Computed values

Calculations on Ba$_{2}$Pd$_{3}$PtSb$_{4}$ (P$\bar{4}$m2) with r2SCAN meta-GGA yield an interband imaginary permittivity ε″ at 0.5 eV of 56, an interband imaginary permittivity ε″ at 0.75 eV of 38, an interband imaginary permittivity ε″ at 1 eV of 28, an interband imaginary permittivity ε″ at 1.25 eV of 19, an interband imaginary permittivity ε″ at 1.5 eV of 11 and an interband imaginary permittivity ε″ at 2 eV of 8.6.
Calculations on K$_{2}$AgSbBr$_{6}$ (P2$_{1}$/c) with r²SCAN+rVV10 yield a number of electrons in occupied 5p states per Sb atom of 2.1, a number of electrons in occupied 4p states per Br atom of 5.5 and a mean energy of the filled bromine 4p states measured from the valence band edge of -2.60 eV.